Computed values

Task: estimate the r²SCAN result for Ti₂Na₂RbCsO₆ (Amm2, #38) (remark: doubtful: the cell and its end members may not have kept one structure).
Answer: mixing enthalpy with respect to Cmcm CsNaTiO₃ and Cmcm RbNaTiO₃ 2.884 meV/atom